DFT results

1. diffusion of the interstitial O along the Σ3 (111)[1-10] symmetric tilt grain boundary in CsCl-type RhAl: RPBE (remark: not checked against measurements) defect segregation energy, E_seg, from the RhAl bulk to the boundary (negative for attraction) -1.14 eV